Calculated properties

Sr3(PO4)2 (space group Cmce) was studied in HSE06 hybrid DFT, where its computed bandgap energy equals 6.45 eV.
Within r2SCAN+rVV10, C4H12F3FeN2O4S (space group P-1) is found to have a computed bandgap energy of 2.05 eV.
Within HSE06 hybrid DFT, FrClF$_{4}$ (space group C2/c) is found to have a computed bandgap energy of 5.72 eV.
double perovskite Cs$_{2}$NaLaCl$_{6}$ was studied in HSE06 hybrid DFT, where its computed bandgap energy equals 6.52 eV.